CuAlTe2 (I-42d), Re substituting for Al, 1 in 8
functional: SevenNet-0 (machine-learned potential)
ΔE_sub: 2.83 eV

Ta2CSeTe (P3m1), P_C defect, substituted fraction x = 1/7
functional: HSE06+D3(BJ)
remark: doubtful: it includes the strain energy of another functional's geometry
ΔE_sub: 0.53 eV